Simulation summary

crystal, functional, ideal work of separation (W_sep) [J/m²], shortest interfacial contact distance [Å], contact potential difference V_CPD [eV]
VN(100) on an Ac(100) substrate, r2SCAN+rVV10, 1.78, 2.53, 1.18